G0W0@ωB97X-D3(BJ)//ωB97X-D3(BJ) gives gaseous AsCl2(OEt) (name: dichloro(ethoxy)arsine) (remark: not checked against measurements) a negative of the energy of occupied level 15 relative to vacuum, counted from the highest, degenerate levels grouped of 21.1 eV, a negative of the energy of occupied level 16 relative to vacuum, counted from the highest, degenerate levels grouped of 24.6 eV, a negative of the energy of occupied level 17 relative to vacuum, counted from the highest, degenerate levels grouped of 24.8 eV, a negative of the energy of occupied level 18 relative to vacuum, counted from the highest, degenerate levels grouped of 26.0 eV and a negative of the energy of occupied level 19 relative to vacuum, counted from the highest, degenerate levels grouped of 31.7 eV.